First-principles data

Ni2GeO4 (Fd-3m, no. 227) was studied in DFT-PBEsol, where its electron effective mass equals 0.73 m_e.